DFT results

r²SCAN gives an O atom (bonded to 3 Ga; 3.38 Å from the defect) at an O vacancy (charge 0; the missing O was bonded to 1 In, 1 Ga and 2 Zn; nearest metals Zn at 1.8 Å, Ga at 1.9 Å, In at 2.0 Å, Zn at 2.5 Å and Zn at 3.7 Å) in melt-quenched amorphous InGaZnO4 (quench rate 270 K/ps) (remark: not checked against measurements; a learned potential made the glass; with the core hole its sign may differ) an O 1s BE shift (initial state only) vs. mean O BE of the defect-free film of 0.07 eV and an initial-state O 1s core-level binding energy shift relative to the same atom in the defect-free structure of 0.00 eV.
r²SCAN gives an O atom (bonded to 4 In; 2.58 Å from the defect) at an O vacancy holding two H (charge +2; as one H on metal and a hydroxyl; the missing O was bonded to 4 In; nearest metals In at 2.0 Å, In at 2.3 Å, In at 2.4 Å, In at 3.0 Å and In at 3.7 Å) in amorphous form of In2O3 (remark: not checked against measurements; a learned potential made the glass; without the cell's charged background, about 0.2 eV higher per unit of positive charge; with the core hole its sign may differ) an O 1s BE shift (initial state only) vs. mean O BE of the defect-free film of -0.28 eV and an initial-state O 1s core-level binding energy shift relative to the same atom in the defect-free structure of 0.00 eV.